Q: What does r2SCAN+rVV10 and r2SCAN give for ordered Mg₀.₅Cd₀.₅Te₀.₇₅Se₀.₂₅ (C2)?
A: The electron Fröhlich parameter α_e is 0.516, the polaron binding energy for electrons is 13 meV, the electron polaron effective mass is 0.18 m_e, the Fröhlich coupling constant α for holes is 1.01, the hole polaron binding energy is 26 meV and the averaged LO-phonon energy E_LO is 26 meV.

Task: estimate the r2SCAN result for Zn3BeSe4 (I-42m).
Answer: electron Fröhlich parameter α_e 0.416, polaron binding energy for electrons 15 meV, electron polaron effective mass 0.17 m_e, Fröhlich coupling constant α for holes 0.813, hole polaron binding energy 29 meV and averaged LO-phonon energy E_LO 35 meV